DFT results

gallium zinc oxide (amorphous, 1 Ga per 5 Zn), Zn atom (bonded to 4 O at 1.96 to 1.99 Å), defect-free, quenched sample 3 by r2SCAN with semicore states (remark: such values missed their lab check; a learned potential made the glass) => QCC C_Q for Zn-67 31.9 MHz
indium zinc oxide (amorphous, 1 In per 2 Zn), Zn atom (bonded to 4 O; 2.88 Å from the defect) at an O vacancy holding two H (charge +2; as one H on metal and a hydroxyl; the missing O was bonded to 1 In and 3 Zn; nearest metals Zn at 1.9 Å, Zn at 2.0 Å, In at 2.2 Å, Zn at 2.2 Å and Zn at 2.8 Å) by HSE06 on r2SCAN geometries (remark: such values missed their lab check; a learned potential made the glass) => QCC C_Q for Zn-67 35.7 MHz
indium zinc oxide (amorphous, 1 In per 5 Zn), Zn atom (bonded to 4 O at 1.95 to 2.00 Å), defect-free, quenched sample 5 by LAK on r2SCAN geometries (remark: such values missed their lab check; a learned potential made the glass) => QCC C_Q for Zn-67 15.5 MHz